Calculated properties

HSE06 run on interstitial O2 molecule in 1:1:2 amorphous In-Ga-Zn oxide (ratio In:Ga:Zn) (remark: a learned potential made the glass; not checked against measurements, and a related check on crystals missed) finished: standard deviation over sites beside voids of the effective correlation energy U = 0.40 eV
RPBE + Boltzmann transport run on hexagonal rhenium diboride (P63/mmc, No. 194) (remark: the same calculation in r2SCAN missed its lab check) finished: phonon-limited electrical resistivity along a at 673 K = 35.2 μΩ cm, phonon-limited electrical resistivity along c at 673 K = 9.17 μΩ cm, phonon-limited electrical resistivity at 673 K, averaged over directions = 18.1 μΩ cm